DFT results

formula & case & theory & d$_{avg}$ of the bonds involved in the stretching mode [Å] \\
\hline
α-cristobalite SiO$_{2}$(101) with a single-silanol density of 4.9 nm⁻² & band of the O-H stretch of hydrogen-bonded OH bonded to Si and Ta (one mode per cell) at the reacting site before the step Ta-O-H* + HfCl4 → Ta-O-HfCl3* + HCl (earlier: TaCl5 binds at O-H and loses Cl as HCl, then H2O replaces the grafted group's Cl with OH, releasing HCl (four times)), supercell cross-section 1.6 nm² & DFT (PBEsol) & 0.994 \\